Calculated properties

At the r2SCAN level, YAuGe (P6$_{3}$mc) (remark: doubtful) shows a density of states within about 0.2 eV of the Fermi level of 0.126 states/eV per atom.
According to PBEsol, Cu$_{2}$Al$_{3}$ (P$\bar{3}$m1) has a density of states within about 0.2 eV of the Fermi level of 0.256 states/eV per atom, a Drude plasma energy (mean over directions) of 6.134 eV, a Drude plasma energy (in the basal plane) of 6.330 eV, a Drude plasma energy (along c) of 5.722 eV, a resistivity times mean free path, ρλ (mean over directions) of 13.13 10⁻¹⁶ Ω m² and a resistivity times mean free path, ρλ (in the basal plane) of 12.64 10⁻¹⁶ Ω m².
According to PBEsol, cubic rhenium(VI) oxide (under biaxial strain of +2.4% in the (001) plane, other dimensions fixed) (remark: doubtful) has a density of states within about 0.2 eV of the Fermi level of 0.230 states/eV per atom.
At the LDA+SOC level, shandite Ni$_{3}$Sn$_{2}$S$_{2}$ shows a density of states within about 0.2 eV of the Fermi level of 0.504 states/eV per atom.